Calculations on LuCuSn (P63mc) with r2SCAN meta-GGA yield an atomic volume of 20.4 Å^3/atom. Calculations on Ac3PaP2N8 (P-3m1, no. 164) with r2SCAN meta-GGA yield a closest P–N contact distance of 1.59 Å, a closest Pa–N contact distance of 2.26 Å and a closest Ac–N contact distance of 2.34 Å. With r2SCAN+rVV10 shifted to the HSE06 gap, we obtain for TlCu2Br3 (Cmcm) a refractive index n_a at 589 nm of 2.23, a n_b(589 nm) of 2.18 and a refractive index along the c axis at 589 nm of 2.29. Calculations on ScHf2 (C2/c) with r2SCAN meta-GGA yield an ε_2^inter(3 eV) of 17 and an ε_2^inter(5 eV) of 6.0.